Calculated properties

| Formula | Space group | System | Method | Result |
|---|---|---|---|---|
| CoAg3 | Pmm2 | -3% uniaxial strain along [100] | PW91 | density of electronic states g(E) within roughly 0.2 eV on either side of the Fermi level 0.905 states/eV per atom; spin polarization near the Fermi level -68.02 %; maximum local spin moment 1.785 μB |
| MnP-type NiGe | - | (001) in-plane biaxial strain of +3% | RPBE+SOC | density of electronic states g(E) within roughly 0.2 eV on either side of the Fermi level 0.277 states/eV per atom |
| Hf$_{3}$Nb$_{2}$N$_{5}$ | #166 | ε_[1$\bar{1}$00] = -1%, uniaxial | r²SCAN | density of electronic states g(E) within roughly 0.2 eV on either side of the Fermi level 0.333 states/eV per atom; total energy per atom referenced to zero strain 1.398 meV/atom; longitudinal stress in uniaxial tension (+) or compression (−) -3.874 GPa |
| Hf$_{3}$ZrN$_{4}$ | #12 | (010) in-plane biaxial strain of -2% | GGA-PBE | density of electronic states g(E) within roughly 0.2 eV on either side of the Fermi level 0.310 states/eV per atom; total energy per atom referenced to zero strain 15.73 meV/atom; average in-plane normal stress (+ tensile, − compressive) -10.82 GPa |
| Hf$_{2}$Nb$_{3}$N$_{5}$ | #139 | - | LDA | density of electronic states g(E) within roughly 0.2 eV on either side of the Fermi level 0.398 states/eV per atom |
| CoNiSi$_{4}$ | #123 | (001) in-plane biaxial strain of +2% | GGA-PBEsol | density of electronic states g(E) within roughly 0.2 eV on either side of the Fermi level 0.175 states/eV per atom; total energy per atom referenced to zero strain 6.479 meV/atom; average in-plane normal stress (+ tensile, − compressive) 4.124 GPa |
| TaWS$_{2}$Te$_{2}$ | #187 | - | revTPSS | density of electronic states g(E) within roughly 0.2 eV on either side of the Fermi level 0.604 states/eV per atom |
| GeInSbTe$_{4}$ | - | two-dimensional structure | PW91 | density of electronic states g(E) within roughly 0.2 eV on either side of the Fermi level 0.367 states/eV per atom |
| NiAs-type MoN | P63/mmc | - | GGA-PBE | density of electronic states g(E) within roughly 0.2 eV on either side of the Fermi level 0.487 states/eV per atom; average band velocity magnitude at E$_{F}$ 6.836 10⁵ m/s |
| CaFe$_{2}$ZrO$_{6}$ | #155 | lattice parameters set to CaAl$_{2}$ZrO$_{6}$ values | GGA-PBEsol | density of electronic states g(E) within roughly 0.2 eV on either side of the Fermi level 0.564 states/eV per atom; spin polarization near the Fermi level -47.34 %; maximum local spin moment 2.216 μB |
| body-centered cubic Ag | - | - | LDA | density of electronic states g(E) within roughly 0.2 eV on either side of the Fermi level 0.271 states/eV per atom; average band velocity magnitude at E$_{F}$ 13.94 10⁵ m/s |
| CoCuAl4 | P4/mmm | - | GGA-PBE | density of electronic states g(E) within roughly 0.2 eV on either side of the Fermi level 0.495 states/eV per atom |
| NbMoAl$_{6}$ | #65 | - | rSCAN | density of electronic states g(E) within roughly 0.2 eV on either side of the Fermi level 0.365 states/eV per atom |
| NbMoS$_{2}$Se$_{2}$ | - | two-dimensional structure | GGA-PBE | density of electronic states g(E) within roughly 0.2 eV on either side of the Fermi level 0.548 states/eV per atom |
| WAl | #63 | - | optB86b-vdW | density of electronic states g(E) within roughly 0.2 eV on either side of the Fermi level 0.620 states/eV per atom; average band velocity magnitude at E$_{F}$ 3.926 10⁵ m/s |
| Ba$_{2}$TaSnO$_{6}$ | #123 | - | LDA | density of electronic states g(E) within roughly 0.2 eV on either side of the Fermi level 0.067 states/eV per atom |